Calculated properties

Task: estimate the DFT-PBEsol result for Pd5Au4 [C2/m].
Answer: near-Fermi-level density of states (DOS, window half-width ≈ 0.2 eV) 1.036 states/eV per atom

Task: estimate the DFT-PBEsol result for Cu₇Hg₃ [C2/m, no. 12] (+1.5% uniaxial deformation along [001]).
Answer: near-Fermi-level density of states (DOS, window half-width ≈ 0.2 eV) 0.275 states/eV per atom and uniaxial stress (tension positive) 1.262 GPa

Task: estimate the DFT-HSE06 result for Li2AgSb [Amm2] (on the lattice of In2AgSb).
Answer: near-Fermi-level density of states (DOS, window half-width ≈ 0.2 eV) 0.182 states/eV per atom and avg. Fermi velocity v_F 5.549 10⁵ m/s

Task: estimate the SOGGA11 result for VTi2Si2C5 [P3m1] (on the lattice of NbTi2Si2C5).
Answer: near-Fermi-level density of states (DOS, window half-width ≈ 0.2 eV) 0.541 states/eV per atom, spin polarization near the Fermi level 14.27 % and largest atomic spin magnetic moment 0.232 μ_B

Q: What does DFT-PBEsol give for Zr3O [R-3c]?
A: The near-Fermi-level density of states (DOS, window half-width ≈ 0.2 eV) is 0.441 states/eV per atom.

Task: estimate the rev-vdW-DF2 result for Ti2SnSe6 [P-31m] (+3.6% shear strain between [11-20] and [1-100]).
Answer: near-Fermi-level density of states (DOS, window half-width ≈ 0.2 eV) 0.394 states/eV per atom, strain energy E_s 2.287 meV per atom and shear stress τ 0.896 GPa

Task: estimate the DFT-r2SCAN result for WHf₆Si [Pm3̄, no. 200].
Answer: near-Fermi-level density of states (DOS, window half-width ≈ 0.2 eV) 1.473 states/eV per atom

Q: What does optPBE-vdW give for BiGaIn₆ [P4/mmm, no. 123] (under biaxial strain of -1.5% in the (100) plane)?
A: The near-Fermi-level density of states (DOS, window half-width ≈ 0.2 eV) is 0.486 states/eV per atom.

Q: What does MGGAC give for CoFeSi [P3m1, no. 156] (under biaxial strain of -1% in the (112̄0) plane)?
A: The near-Fermi-level density of states (DOS, window half-width ≈ 0.2 eV) is 0.236 states/eV per atom, the spin polarization near the Fermi level is 86.89 % and the largest atomic spin magnetic moment is 2.917 μ_B.

Q: What does DFT-PBEsol give for SnRh₂Np₂ [P4/mbm, no. 127] (+3% uniaxial deformation along [001])?
A: The near-Fermi-level density of states (DOS, window half-width ≈ 0.2 eV) is 2.763 states/eV per atom, the spin polarization near the Fermi level is 79.55 %, the largest atomic spin magnetic moment is 3.363 μ_B, the strain energy E_s is 3.520 meV per atom and the uniaxial stress (tension positive) is 1.811 GPa.

Q: What does TM give for AlFeRu₂ [Fm3̄m, no. 225] (remark: not the ground state)?
A: The near-Fermi-level density of states (DOS, window half-width ≈ 0.2 eV) is 0.654 states/eV per atom, the avg. Fermi velocity v_F is 3.224 10⁵ m/s, the spin polarization near the Fermi level is 72.66 % and the largest atomic spin magnetic moment is 2.675 μ_B.

Task: estimate the MS1 result for Co4Ni3Ga [I4/mmm] (+1% biaxial strain in the (001) plane).
Answer: near-Fermi-level density of states (DOS, window half-width ≈ 0.2 eV) 0.571 states/eV per atom, spin polarization near the Fermi level -37.02 % and largest atomic spin magnetic moment 1.791 μ_B

Task: estimate the WC result for Ta5Cr2 [R-3m] (on the lattice of Ta5Mo2).
Answer: near-Fermi-level density of states (DOS, window half-width ≈ 0.2 eV) 1.143 states/eV per atom

Task: estimate the DFT-r2SCAN result for Sn₂NiLa [Cmcm, no. 63] (under biaxial strain of +1.6% in the (001) plane).
Answer: near-Fermi-level density of states (DOS, window half-width ≈ 0.2 eV) 0.446 states/eV per atom, strain energy E_s 5.083 meV per atom and average in-plane normal stress (+ tensile, − compressive) 2.164 GPa

Q: What does DFT-r2SCAN give for TlCs₄Sb₃ [Pmm2, no. 25] (lattice fixed to that of Cs₄TlBi₃)?
A: The near-Fermi-level density of states (DOS, window half-width ≈ 0.2 eV) is 0.311 states/eV per atom.

Q: What does DFT-HSE06 give for Nb₅Se₄ [I4/m, no. 87]?
A: The near-Fermi-level density of states (DOS, window half-width ≈ 0.2 eV) is 0.385 states/eV per atom.